Calculated properties

Ag3Bi2SbS6 (P-3m1) by GGA-PBE -> cell volume per atom 22.2 Å³/atom
Hf5ZrN6 (P-3m1) by PET-OMat-S (machine-learned potential) -> lowest q = 0 optical phonon frequency ν_opt (minus sign if imaginary) 66.52 cm^-1
CuCNSe (R3m), at the lattice parameters of CuCNS by GGA-PBEsol (remark: without LO-TO splitting) -> maximum zone-center phonon frequency (no LO-TO splitting) 2251 cm^-1
NaMn2InTe4 (I-42m) by r2SCAN meta-GGA -> largest single-site spin moment (m_max) 4.327 μB